First-principles data

Formula	Case	Method	Result
gas-phase reaction of Pt(CH3)2(cod) with PH3 to give PtH(CH3)2(PH2)(cod)	cod: 1,5-cyclooctadiene	ωB97X-D3(BJ)	activation entropy ΔS‡ at 298 K and 1 bar for the singlet pathway from isolated reactants -167.4 J/(mol K); ZPE correction to the singlet barrier height measured from the isolated reactants 7.8 kJ mol⁻¹
vapor-phase ligand metathesis of AlF3 with SiCl(CH3)3 giving AlClF2 and SiF(CH3)3	-	ωB97X-D3(BJ)	activation entropy ΔS‡ at 298 K and 1 bar for the singlet pathway from isolated reactants -163.2 J/(mol K); ZPE correction to the singlet barrier height measured from the isolated reactants 4.3 kJ mol⁻¹
gas-phase reaction TiCl4 + CH3SH → Ti(CH3S)Cl3 + HCl	-	ωB97X-D3(BJ)	activation entropy ΔS‡ at 298 K and 1 bar for the singlet pathway from isolated reactants -147.8 J/(mol K); ZPE correction to the singlet barrier height measured from the isolated reactants -5.7 kJ mol⁻¹
the gas-phase ligand exchange HfI4 + GeH4 → HfHI3 + GeH3I	-	ωB97X-D3(BJ)	activation entropy ΔS‡ at 298 K and 1 bar for the singlet pathway from isolated reactants -144.6 J/(mol K); ZPE correction to the singlet barrier height measured from the isolated reactants 6.3 kJ mol⁻¹
gas-phase protolytic ligand exchange between Ga(CH3)3 and (CH3)3CNH2 forming Ga((CH3)3CNH)(CH3)2 and CH4	-	ωB97X-D3(BJ)	activation entropy ΔS‡ at 298 K and 1 bar for the singlet pathway from isolated reactants -180.3 J/(mol K); ZPE correction to the singlet barrier height measured from the isolated reactants -5.2 kJ mol⁻¹
gas-phase reaction IrF6 + CH3SH → Ir(CH3S)F5 + HF	-	ωB97X-D3(BJ)	activation entropy at 298 K and 1 bar relative to the separated reactants on the doublet surface -151.9 J/(mol K); vibrational zero-point component of Δ‡H on the doublet PES referenced to the separated reactants -3.0 kJ mol⁻¹
the gas-phase ligand exchange Cu(iPr-amd) + SiH(CH3)3 → CuH + Si(CH3)3(N(C(CH3)(NCH(CH3)2))(CH(CH3)2))	iPr-amd: N,N'-diisopropylacetamidinate	ωB97X-D3(BJ)	activation entropy ΔS‡ at 298 K and 1 bar for the singlet pathway from isolated reactants -201.4 J/(mol K); ZPE correction to the singlet barrier height measured from the isolated reactants 6.2 kJ mol⁻¹
MoO2F2(g) + (CH3)3CNH2(g) → MoO2((CH3)3CNH)F(g) + HF(g)	-	ωB97X-D3(BJ)	activation entropy ΔS‡ at 298 K and 1 bar for the singlet pathway from isolated reactants -180.4 J/(mol K); ZPE correction to the singlet barrier height measured from the isolated reactants -3.1 kJ mol⁻¹
gas-phase reaction ZrCl2I2 + HI → ZrClI3 + HCl	-	ωB97X-D3(BJ)	activation entropy ΔS‡ at 298 K and 1 bar for the singlet pathway from isolated reactants -148.3 J/(mol K); ZPE correction to the singlet barrier height measured from the isolated reactants -3.0 kJ mol⁻¹
the gas-phase oxidative addition Rh(C2H4)2(acac) + GeH4 → RhH(C2H4)2(GeH3)(acac)	acac: acetylacetonate	ωB97X-D3(BJ)	activation entropy ΔS‡ at 298 K and 1 bar for the singlet pathway from isolated reactants -147.2 J/(mol K); ZPE correction to the singlet barrier height measured from the isolated reactants 5.9 kJ mol⁻¹
the gas-phase ligand exchange TaBr5 + SiH2I2 → TaBr4I + SiH2BrI	-	ωB97X-D3(BJ)	activation entropy ΔS‡ at 298 K and 1 bar for the singlet pathway from isolated reactants -186.9 J/(mol K); ZPE correction to the singlet barrier height measured from the isolated reactants 2.5 kJ mol⁻¹
gas-phase reaction MoO2Br2 + PH3 → MoO2(PH2)Br + HBr	-	ωB97X-D3(BJ)	activation entropy ΔS‡ at 298 K and 1 bar for the singlet pathway from isolated reactants -142.3 J/(mol K); ZPE correction to the singlet barrier height measured from the isolated reactants -2.5 kJ mol⁻¹
gas-phase abstraction Cu(P(CH3)3)(acac) + CH3 → Cu(P(CH2)(CH3)2)(acac) + CH4	acac: acetylacetonate	ωB97X-D3(BJ)	activation entropy at 298 K and 1 bar relative to the separated reactants on the doublet surface -143.9 J/(mol K); vibrational zero-point component of Δ‡H on the doublet PES referenced to the separated reactants -2.3 kJ mol⁻¹
gas-phase protolysis Ir(EtCp)(CO)2 + HCOOH → Ir(HCOO)(CO)2 + EtCpH	EtCpH: 1-ethylcyclopentadiene	ωB97X-D3(BJ)	activation entropy ΔS‡ at 298 K and 1 bar for the singlet pathway from isolated reactants -178.0 J/(mol K); ZPE correction to the singlet barrier height measured from the isolated reactants -11.3 kJ mol⁻¹
the gas-phase protolysis WBr5 + PH3 → W(PH2)Br4 + HBr	-	ωB97X-D3(BJ)	activation entropy at 298 K and 1 bar relative to the separated reactants on the doublet surface -159.5 J/(mol K); vibrational zero-point component of Δ‡H on the doublet PES referenced to the separated reactants -0.8 kJ mol⁻¹
vapor-phase ligand metathesis of SiF4 with SiCl(CH3)3 giving SiClF3 and SiF(CH3)3	-	ωB97X-D3(BJ)	activation entropy ΔS‡ at 298 K and 1 bar for the singlet pathway from isolated reactants -159.8 J/(mol K); ZPE correction to the singlet barrier height measured from the isolated reactants 2.6 kJ mol⁻¹
the gas-phase protolysis TiBr3F + HF → TiBr2F2 + HBr	-	ωB97X-D3(BJ)	activation entropy ΔS‡ at 298 K and 1 bar for the singlet pathway from isolated reactants -139.8 J/(mol K); ZPE correction to the singlet barrier height measured from the isolated reactants -5.2 kJ mol⁻¹
reaction of MoO2Br2 with Si2Cl6 to form MoO2(SiCl3)Br and SiBrCl3 in the gas phase	-	ωB97X-D3(BJ)	activation entropy ΔS‡ at 298 K and 1 bar for the singlet pathway from isolated reactants -201.1 J/(mol K); ZPE correction to the singlet barrier height measured from the isolated reactants 1.9 kJ mol⁻¹
the gas-phase protolysis Ru(OH)2F3 + H2O → Ru(OH)3F2 + HF	-	ωB97X-D3(BJ)	activation entropy at 298 K and 1 bar relative to the separated reactants on the doublet surface -156.5 J/(mol K); vibrational zero-point component of Δ‡H on the doublet PES referenced to the separated reactants -1.0 kJ mol⁻¹
gas-phase abstraction Cu(P(CH3)3)(acac) + H → Cu(P(CH2)(CH3)2)(acac) + H2	acac: acetylacetonate	ωB97X-D3(BJ)	activation entropy at 298 K and 1 bar relative to the separated reactants on the doublet surface -89.9 J/(mol K); vibrational zero-point component of Δ‡H on the doublet PES referenced to the separated reactants -6.3 kJ mol⁻¹
gas-phase reaction Pt(CH3)I(CO)2 + HI → PtI2(CO)2 + CH4	-	ωB97X-D3(BJ)	activation entropy ΔS‡ at 298 K and 1 bar for the singlet pathway from isolated reactants -141.0 J/(mol K); ZPE correction to the singlet barrier height measured from the isolated reactants -0.3 kJ mol⁻¹
gas-phase protolysis Co(EtCp)2 + HI → Co(EtCp)I + EtCpH	EtCpH: 1-ethylcyclopentadiene	ωB97X-D3(BJ)	entropy of activation at 298 K and 1 bar, quartet pathway, referenced to the separated reactants -129.5 J/(mol K); ΔZPE‡ (quartet path, from separated reactants) 0.7 kJ mol⁻¹
gas-phase reaction Mo((CH3)3CN)2(N(CH3)2)2 + SiH3OH → Mo((CH3)3CN)2(N(CH3)2)(OSiH3) + HN(CH3)2	second reactant: a molecular model of a lone silanol, in its smallest model; surface modeled: silica	ωB97X-D3(BJ)	activation entropy ΔS‡ at 298 K and 1 bar for the singlet pathway from isolated reactants -206.3 J/(mol K); ZPE correction to the singlet barrier height measured from the isolated reactants 1.1 kJ mol⁻¹
gas-phase reaction Ga(C2H5)F2 + HF → GaF3 + C2H6	-	ωB97X-D3(BJ)	activation entropy ΔS‡ at 298 K and 1 bar for the singlet pathway from isolated reactants -142.3 J/(mol K); ZPE correction to the singlet barrier height measured from the isolated reactants -1.9 kJ mol⁻¹